First-principles data

r2SCAN run on amorphous ternary oxide containing indium and gallium in a mole ratio of 2 to 1, In atom (with a share of the trapped electrons; neighbours O at 2.06, 2.11 and 2.13 Å; nearest metal Ga at 2.64 Å; 5.34 Å from the defect) at interstitial H (charge -1; as a hydroxyl; nearest metals In at 2.5 Å, In at 2.7 Å, In at 2.7 Å, In at 2.7 Å and In at 2.8 Å) (remark: such values missed their lab check, which had only other elements; a learned potential made the glass; metals trap two of the electrons, and in HSE06 such forms are almost never as stable as charge +1; includes a lasting rearrangement of the glass) finished: ¹¹⁵In nuclear quadrupole coupling constant (C_Q) = 352 MHz, EFG asymmetry parameter η = 0.06